Calculated properties

Q: What does DFT (r2SCAN) give for ordered Cd₀.₅Zn₀.₅Te (P3m1)?
A: The electron effective mass m* is 0.10 m_e.

Q: What does DFT (r2SCAN) give for Li₅F₃Cl₂ (R3̄m)?
A: The electron effective mass m* is 0.74 m_e.

Task: estimate the DFT (PBEsol) result for GeSi₂N₄ (Cc) (+2% (001) biaxial strain, out-of-plane dimension fixed).
Answer: electron effective mass m* 0.38 m_e

Task: estimate the DFT-LDA result for 1T-HfS₂ (+2% [11̄00] uniaxial strain, lateral dimensions fixed) (remark: doubtful).
Answer: electron effective mass m* 0.54 m_e

Task: estimate the DFT (r2SCAN) result for HfGeO₄ (R3̄m).
Answer: electron effective mass m* 0.41 m_e

Q: What does DFT (PBEsol) give for CaSnPbCl₆ (P312) (+2.4% (0001) biaxial strain, out-of-plane dimension fixed)?
A: The electron effective mass m* is 0.66 m_e.

Q: What does rSCAN give for YScInN₃ (Cmmm)?
A: The electron effective mass m* is 0.14 m_e.

Task: estimate the DFT (r2SCAN) result for LuAl₂GaO₆ (R3).
Answer: electron effective mass m* 0.38 m_e

Q: What does DFT (PBE) give for ZrCoP (F-43m) (remark: doubtful)?
A: The electron effective mass m* is 1.31 m_e.

Q: What does DFT (PBEsol) give for ScYAl₂O₆ (P4/mmm) (P = 20 GPa)?
A: The electron effective mass m* is 0.59 m_e.

Task: estimate the DFT (PBEsol) result for SiO₂ (P1) ((001)-plane biaxial strain: -1%).
Answer: electron effective mass m* 0.58 m_e
Experiment gives SiO2 (amorphous) an electron mass of 0.5 m_e (film, tunnelling effective mass, thermally grown thin oxide, Fowler-Nordheim tunnelling).

Q: What does DFT (PBEsol) give for Li₄GeCO₆ (C2) (P = 4 GPa)?
A: The electron effective mass m* is 1.37 m_e.

Q: What does PBEsol+D3 give for K2CaC2O6 (R-3m) (+4.5% uniaxial strain along [1-100])?
A: The electron effective mass m* is 1.12 m_e.

Q: What does DFT-LDA give for MgBi₂TiO₆ (R3) ((0001)-plane biaxial strain: +0.8%)?
A: The electron effective mass m* is 0.89 m_e.

Q: What does r2SCAN+rVV10 give for In2SeS (P-6m2) (+2% biaxial strain in the (0001) plane)?
A: The electron effective mass m* is 0.12 m_e.

Task: estimate the DFT (PBE) result for TiSiO₄ (Cmmm).
Answer: electron effective mass m* 0.84 m_e

Q: What does DFT (r2SCAN) give for Sn₂SiGeO₈ (Pmmm) (-0.5% strain applied along the [100] axis)?
A: The electron effective mass m* is 0.26 m_e.

Task: estimate the PBEsol+D3(BJ) result for MgCd₂Se₃ (Imm2).
Answer: electron effective mass m* 0.10 m_e

Q: What does PBE+D3+SOC give for trigonal Se (P3121) (+1% uniaxial strain along [11-20]) (remark: doubtful: it relaxed to a cell whose proportions differ from the given one's by over 8%)?
A: The electron effective mass m* is 0.08 m_e.

Task: estimate the r2SCAN+rVV10 result for GeSiO4 (P63mc).
Answer: electron effective mass m* 0.51 m_e

Q: What does DFT-LDA give for Mg₃Cd₄HgSe₈ (Pm)?
A: The electron effective mass m* is 0.09 m_e.

Q: What does DFT (PBEsol) give for InScO₃ (R32) (+1.5% shear deformation between [11̄00] and [0001])?
A: The electron effective mass m* is 0.34 m_e.

Task: estimate the DFT (PBE) result for YSi₂NbO₈ (I4̄m2) (remark: doubtful).
Answer: electron effective mass m* 2.35 m_e

Task: estimate the optB88-vdW result for ordered Ga₀.₅Al₀.₅P (P3m1) (+0.75% strain applied along the [112̄0] axis).
Answer: electron effective mass m* 0.38 m_e